{"formula": "MgHfO3", "sg": "R-3, #148", "xc": "LDA", "remark": "doubtful: it includes the strain energy of another functional's geometry", "enthalpy of formation [eV atom⁻¹]": -3.58}
{"formula": "BaPd2Sb", "sg": "R-3m, #166", "xc": "BEEF-vdW", "enthalpy of formation [eV atom⁻¹]": -0.76}
{"formula": "Ta2VPt", "sg": "P4/mmm, #123", "xc": "r2SCAN", "enthalpy of formation [eV atom⁻¹]": -0.35}
{"formula": "BaCaZnBi2", "sg": "Cmc21", "xc": "r2SCAN", "enthalpy of formation [eV atom⁻¹]": -0.88}
{"formula": "Hf2IClBr4", "sg": "Pm, #6", "xc": "rVV10", "enthalpy of formation [eV atom⁻¹]": -1.55}
{"formula": "ordered Zr0.25Ti0.75N", "sg": "I4/mmm, #139", "xc": "SG4", "remark": "doubtful: it includes the strain energy of another functional's geometry", "enthalpy of formation [eV atom⁻¹]": -1.81}
{"formula": "HfPdGa", "sg": "P-6m2, #187", "xc": "LDA", "enthalpy of formation [eV atom⁻¹]": -0.73}
{"formula": "WPt3", "sg": "P63/mmc", "xc": "AM05", "enthalpy of formation [eV atom⁻¹]": -0.24}
{"formula": "MgHgSn2P4", "sg": "I-4, #82", "xc": "vdW-DF3-opt1", "enthalpy of formation [eV atom⁻¹]": -0.14}
{"formula": "TaCoNi", "sg": "Imma, #74", "xc": "SevenNet-l3i5 (machine-learned potential)", "enthalpy of formation [eV atom⁻¹]": -0.27}
{"formula": "Mg4Cu3AgSb4", "sg": "P-43m, #215", "xc": "PBEsol", "enthalpy of formation [eV atom⁻¹]": -0.28}
{"formula": "Ca6PdSb2Au3", "sg": "Immm, #71", "xc": "PBEsol", "enthalpy of formation [eV atom⁻¹]": -0.83}
{"formula": "TaNb2", "sg": "Fd-3m, #227", "xc": "r2SCAN-L", "enthalpy of formation [eV atom⁻¹]": 0.11}
{"formula": "Zr2CB", "sg": "Pmma", "xc": "PBEsol", "enthalpy of formation [eV atom⁻¹]": -0.61}
{"formula": "Mn2InGe", "sg": "I4mm, #107", "xc": "r2SCAN+rVV10", "enthalpy of formation [eV atom⁻¹]": -0.02}
{"formula": "In2PbBi2", "sg": "C2/m, #12", "xc": "PBEsol", "remark": "doubtful", "enthalpy of formation [eV atom⁻¹]": 0.01}
{"formula": "In2Al4Se3S3", "sg": "Cm, #8", "xc": "r2SCAN+rVV10", "enthalpy of formation [eV atom⁻¹]": -0.84}
{"formula": "double perovskite Ba2ScNbO6", "xc": "PBEsol", "enthalpy of formation [eV atom⁻¹]": -3.24}
{"formula": "CaAuCuGe2", "sg": "I-4m2", "xc": "LDA", "enthalpy of formation [eV atom⁻¹]": -0.46}
{"formula": "Sr2IrNi", "sg": "R3m, #160", "xc": "vdW-DF2", "enthalpy of formation [eV atom⁻¹]": -0.44}
{"formula": "NaFeI4", "sg": "I-4, #82", "xc": "rev-vdW-DF2", "remark": "not the ground state; doubtful: it includes the strain energy of another functional's geometry", "enthalpy of formation [eV atom⁻¹]": -0.75}
{"formula": "Ba2Zn2O2SeTe", "sg": "P3m1", "xc": "SOGGA", "remark": "doubtful: it includes the strain energy of another functional's geometry", "enthalpy of formation [eV atom⁻¹]": -1.67}
{"formula": "MnVCo6Ga4", "sg": "C2/m, #12", "xc": "LDA", "remark": "doubtful: it includes the strain energy of another functional's geometry", "enthalpy of formation [eV atom⁻¹]": -0.28}
{"formula": "Fe7Pt", "sg": "Im-3m, #229", "xc": "SevenNet-0 (machine-learned potential)", "enthalpy of formation [eV atom⁻¹]": -0.09}